Calculations on Li4Cd2PbGeS8 (space group Pm) (at 0.5 GPa) with DFT-r2SCAN yield an average volume per atom of 22.1 Å^3/atom. With LAK, we obtain for rhombohedral Mg2TiHfO6 (space group R3, no. 146) an E_f of -3.42 eV atom⁻¹. Calculations on cubic chromium metal (Cr) (space group Im-3m, no. 229) (at 3 GPa) with DFT (LDA) yield a D(E) averaged from about 0.2 eV below to about 0.2 eV above EF of 0.683 states/eV per atom, a mean Fermi speed of 5.644 10⁵ m/s, an unscreened plasma energy averaged over polarisation directions of 7.793 eV and a ⟨ρλ⟩ (orientational average) of 5.309 10⁻¹⁶ Ω m². With RPBE, we obtain for tetragonal CsRbPb2I6 (space group P4/mmm, no. 123) a calculated band gap of 1.34 eV. Calculations on hexagonal Pt6PbSi2 (space group P-6, no. 174) with PET-OMat-S (machine-learned potential) yield an average volume per atom of 16.4 Å^3/atom. With DFT-PBEsol, we obtain for tetragonal PbH2GeO4 (space group I-42d, no. 122) (at 6 GPa) a harmonic average of the effective mass of holes over crystal directions of 1.779 m_0. With PBE+D3(BJ), we obtain for trigonal WMoSe3Te (space group P3m1, no. 156) (-3% uniaxial deformation along [1-100]) an average volume per atom of 20.4 Å^3/atom. With SevenNet-l3i5+D3(BJ) (machine-learned potential), we obtain for rhombohedral Al2SeS (space group R3m, no. 160) (remark: without LO-TO splitting) a maximum zone-center phonon frequency (no LO-TO splitting) of 550 cm-1.